Computed values

We ran SCAN+rVV10 on Rh<sub>4</sub>VMg<sub>3</sub> in P4/mmm and found that its density of states within about 0.2 eV of the Fermi energy is 0.576 states/eV per atom, its DOS spin polarization near E<sub>F</sub> is 27.67 % and its largest local spin magnetic moment μ<sub>spin</sub> is 0.297 Bohr magnetons.
When a Sr<sub>2</sub>CN<sub>2</sub>F<sub>2</sub>(11-20) slab in P-3m1 (10.0 Å film) is calculated with r2SCAN, the CBM depth below vacuum is 0.79 eV.
When Mg<sub>2</sub>PbBa<sub>3</sub>F<sub>12</sub> in Amm2 is calculated with HSE06, the mixing energy relative to Ba<sub>2</sub>MgF<sub>6</sub> and Pb<sub>2</sub>MgF<sub>6</sub> in the I4/mmm structure is -16.76 meV per atom.
When the (010) surface of Y6CuSe3S2 in C2/m (5.9 Å film) is calculated with HSE06 (remark: doubtful: it includes the strain energy of another functional's geometry), the specific surface energy is 1.01 J/m2.
When the (0001) surface of Ir2In3 in P-3m1 (11.0 Å film) is calculated with r2SCAN+SOC, the density of states within about 0.2 eV of the Fermi energy is 0.550 states/eV per atom.
When a thin (0001)-oriented layer of Co<sub>2</sub>Y<sub>3</sub> (about 12 Å thick, with La for the outermost Y) is calculated with HSEsol, the computed energy gap is 0.00 eV.
When I substituting for Se (site 1 of 2) in Pb8S5Se3 in P-1 (1 in 6) is calculated with HSE06, the computed largest spacing between adjacent energy levels near the Fermi level is 0.818 eV and the computed occupied-unoccupied gap is 0.000 eV.
We ran r2SCAN on the (0001) surface of ScPd2In2 in P-3m1 (10.9 Å film) and found that its avg. NN distance r<sub>NN</sub> is 2.719 Å, its slab thickness between the outermost nuclei is 9.182 Å and its minimum interatomic distance is 2.693 Å.
When a neutral Pd-on-Sn antisite (site 3 of 3) in Sr2Pd3InSn4 in P-4m2 (30-atom cell, from the pure elements) is calculated with optB88-vdW (remark: doubtful: it includes the strain energy of another functional's geometry), the formation energy is 0.12 eV.
We ran SevenNet-l3i5 (machine-learned potential) on the (100) surface of PdCu5 in Cmmm (5.5 Å film) and found that its specific surface energy is 1.47 J/m2.
We ran PBEsol on TiMoC in R3m and found that its lowest Γ-point phonon frequency excluding acoustic modes (imaginary reported as negative) is 220.0 cm⁻¹.
When CoRu<sub>3</sub>Ca<sub>2</sub>B<sub>4</sub> in P-4m2 is calculated with r2SCAN, the length of lattice vector a is 3.892 Å and the lattice constant c is 9.791 Å.
We ran PBEsol on Hg<sub>In</sub> in InCu<sub>3</sub> in P6<sub>3</sub>/mmc (1 in 6) and found that its density of states within about 0.4 eV of the Fermi energy is 0.318 states/eV per atom.
We ran r2SCAN on O<sub>N</sub> (next to 2 Hf and 4 Zr) in Zr<sub>2</sub>Hf<sub>2</sub>N<sub>3</sub> in P-1 (1 in 12) and found that its density of states within about 0.4 eV of the Fermi energy is 0.369 states/eV per atom.
When Ag<sub>2</sub>SiS<sub>3</sub> in P2<sub>1</sub>/c is calculated with PBEsol, the atomic volume is 20.5 A^3/atom.
When a sheet of TeAsCl is calculated with HSE06 (remark: doubtful), the CBM depth below vacuum is 3.31 eV.
We ran HSE06 on Co<sub>Cu</sub> (site 2 of 2) in Cu<sub>2</sub>Y<sub>2</sub>Te in P-6m2 (1 in 12) and found that its density of states within about 0.4 eV of the Fermi energy is 0.514 states/eV per atom.
We ran r2SCAN on V<sub>9</sub>Te<sub>2</sub>Se<sub>6</sub> in P1 (remark: doubtful: it includes the strain energy of another functional's geometry) and found that its formation enthalpy is -0.63 eV atom⁻¹.
We ran HSE06 on v<sub>C</sub><sup>0</sup> (next to 1 Mo, 4 Ti and 1 V) in MoVTi<sub>6</sub>C<sub>4</sub> in R3m (24-atom cell, from the pure elements) (remark: doubtful: it includes the strain energy of another functional's geometry) and found that its formation energy is 2.75 eV.
When MnCoNi2 in I4/mmm is calculated with r2SCAN (remark: doubtful: it includes the strain energy of another functional's geometry), the formation enthalpy is -0.07 eV atom⁻¹.
We ran CAM-B3LYP on BaGeAsP in I212121 and found that its computed energy gap is 3.25 eV.
When a thin (10-11)-oriented layer of Al<sub>2</sub>Ni<sub>2</sub>Co (about 9 Å thick (on the ordered crystal's own axes)) is calculated with PBEsol, the net spin moment is 0.05 μ_B/atom.
We ran HSEsol on the (001) surface of PdAu4Ag4 in I4/mmm (4.0 Å film) (remark: doubtful: it includes the strain energy of another functional's geometry) and found that its specific surface energy is 1.27 J/m2.
When a BiIrSb(100) slab in P2<sub>1</sub>/c (18.3 Å film) is calculated with TASK (remark: doubtful), the electron work function is 4.32 eV.
We ran SevenNet-l3i5 (machine-learned potential) on CrCoB in Fmmm and found that its atomic volume is 9.0 A^3/atom.
When a vanadium-for-hafnium substitution in Zr<sub>2</sub>HfS<sub>4</sub>Se<sub>2</sub> in P3m1 (1 in 4) is calculated with LDA, the computed occupied-unoccupied gap is 0.000 eV.
We ran r2SCAN+rVV10 on a neutral Ni-on-Re antisite in NiRe2O8 in P-3m1 (33-atom cell) and found that its average outward breathing displacement of the defect's nearest neighbours is -0.083 Å and its largest host-atom relaxation distance is 0.510 Å.
When C<sub>O</sub> (site 3 of 3) in thortveitite-type In<sub>2</sub>Si<sub>2</sub>O<sub>7</sub> (1 in 28) is calculated with HISS (remark: doubtful: the cell isn't fully relaxed), the computed largest spacing between adjacent energy levels near the Fermi level is 3.699 eV, the computed occupied-unoccupied gap is 3.699 eV, the total spin magnetic moment of the cell is 2 Bohr magnetons and the largest local spin magnetic moment μ<sub>spin</sub> is 0.980 Bohr magnetons.
When the (101) surface of Ag9Cu in P4/mmm (11.3 Å film) is calculated with HSE06, the density of states within about 0.2 eV of the Fermi energy is 0.241 states/eV per atom.
We ran r2SCAN+D3(BJ)-ATM on the (100) surface of Sc4AsS3 in I4/mmm (10.4 Å film) and found that its density of states within about 0.2 eV of the Fermi energy is 0.573 states/eV per atom.
When Rh<sub>9</sub>La<sub>3</sub>B<sub>2</sub>Sb in P-3m1 is calculated with PBEsol+DMFT, the largest long-lived d-shell local moment in the paramagnetic state is 0.151 Bohr magnetons and the largest unscreened (instantaneous) d-shell local moment is 1.231 Bohr magnetons.
When a thin (10-10)-oriented layer of Be<sub>3</sub>N<sub>2</sub> (about 7 Å thick, with Mn for the outermost Be) is calculated with PBEsol, the electron work function is 3.88 eV.